Computed values

Compound  Symmetry  System  Method  Remark  Result
Ag2InGa  P4/mmm, No. 123  -  rVV10  doubtful: it relaxed to a cell whose proportions differ from the given one's by over 8%  calculated band-gap energy 0.00 eV
tilasite (CaMgAsO4F)  -  at 4 GPa  r2SCAN  -  longest center-to-vertex distance in the Ca coordination polyhedron 2.601 angstrom; change in cell volume -3.912 %
Mg2AuAlTe4  I-42m  -  PET-OMAD-S (machine-learned potential)  -  elastic constant C44 17.88 GPa; isotropic Poisson ratio (VRH) 0.357; longitudinal wave velocity of the polycrystalline aggregate 3.448 km s⁻¹; vt (polycrystal) 1.625 km s⁻¹; elastic Debye temperature θD 172.7 K
Zr6AlGa2N3  C2/m  -  SevenNet-0 (machine-learned potential)  -  Hill shear modulus 41.19 GPa; Young's modulus (Voigt–Reuss–Hill average) 112.1 GPa; highest Gamma-point phonon wavenumber of the calculated cell 460.0 cm⁻¹; ΔE_mix vs. R-3m Zr2GaN and R-3m Zr2AlN 2.517 meV per atom; isotropic Poisson ratio (VRH) 0.360; longitudinal wave velocity of the polycrystalline aggregate 5.468 km s⁻¹